Compound  System  Method  Remark  Spin density integrated over the atom's Voronoi cell [electrons]
monoclinic HfO2  pair made of Nb on the Hf site and F on the O site, charge -1, spin 1/2, on the O site with 3 Hf at a mean 2.08 Å, about C1 symmetry, nucleus: Hf with 7 O at 2.05 to 2.26 Å, 5.69 Å from the atom with the most spin  PBEsol on HSE06 geometries  this charge is never the stable one  -0.004